Computed values

5L-WSe2 in the AbA/CaC/AcA/CbC/BcB stacking configuration, site letters run upward through the stack, cations lowercase and anions uppercase by r²SCAN+rVV10 (remark: not checked against measurements) → mean on-site electrostatic potential of layer 5 with respect to that of layer 4 (layers labeled from the bottom) -7.9 mV, transferred electron density Δn from layer 4 (lower) to layer 5 (upper) 0.08 ×10¹² cm⁻²
cubic nickel monoaluminide (NiAl) in Pm-3m, free-standing 3.04 nm thick (110) film, 15 atomic layers thick, top surface covered by an ordered hydrogen overlayer at 8.6 atoms nm⁻² by r²SCAN (remark: not checked against measurements) → [E(slab + n H) − E(slab) − (n/2) E(H2)]/n without ZPE -0.39 eV
an extra C atom in amorphous Ta36Si14N50, in one cell, at the most stable site, with nearby atoms Si 1.78, Si 1.81, Ta 2.12, Ta 2.12 Å away, without zero-point energy by r²SCAN (remark: not checked against measurements; a learned potential made the glass) → solution energy at the most stable site (per atom, from diamond) 0.11 eV
amorphous InGaZnO4 of low density (5.24 g/cm³), O atom (bonded to 1 In and 2 Ga; 3.35 Å from the defect) at interstitial H (charge -1; as a hydroxyl; nearest metals Ga at 2.5 Å, Ga at 2.7 Å, In at 2.7 Å, Ga at 3.3 Å and Zn at 3.3 Å) by r²SCAN (remark: not checked against measurements; a learned potential made the glass; metals trap two of the electrons, and in HSE06 such forms are almost never as stable as charge +1; includes a lasting rearrangement of the glass; without the cell's charged background, about 0.2 eV higher per unit of positive charge; with the core hole its sign may differ) → O 1s BE shift (initial state only) vs. mean O BE of the defect-free film -0.03 eV, initial-state chemical shift of the O 1s XPS binding energy from the same atom's defect-free value -0.56 eV
gas-phase ion-pair formation e⁻ + InMe(OH2) → InMe⁻ + H2O⁺ + e⁻ by CCSD(T)//ωB97X-D3(BJ) (remark: not checked against measurements) → thermochemical reaction threshold ΔE(0 K) 12.61 eV
amorphous In2O3 (a-In2O3), In atom (bonded to 6 O; 2.71 Å from the defect) at interstitial H (charge +1; as a hydroxyl; nearest metals In at 2.7 Å, In at 2.7 Å, In at 2.8 Å, In at 3.1 Å and In at 3.3 Å) by r²SCAN (remark: such values missed their lab check, which had only other elements; a learned potential made the glass; includes a lasting rearrangement of the glass) → indium-115 quadrupolar coupling C_Q -117 MHz, electric field gradient asymmetry parameter 0.71
CH3C(CH)CH3* → CH3C(C)CH3* + H* on W(110) by r²SCAN+rVV10//rev-vdW-DF2 (remark: not checked against measurements) → reaction energy E_rxn, non-interacting separate adsorbates -0.62 eV
Al(C2H5)F2* → Al(C2H5)F* + F* on the Al-terminated Al3Ta(110) surface by harmonic transition-state theory on optB88-vdW//rev-vdW-DF2 (remark: the same calculation in rev-vdW-DF2 missed its lab check on barriers) → log10 k_fwd (s⁻¹) at 200 °C 5.5, log10 k_fwd (s⁻¹) at 300 °C 7.0, log10 k_fwd (s⁻¹) at 400 °C 8.1, log10 of the reactive sticking coefficient at 300 °C 0.0